We ran r²SCAN+rVV10 on FeIn2O4(OH) [R3m] and found that its net magnetic moment μ is 0.0 μB per atom.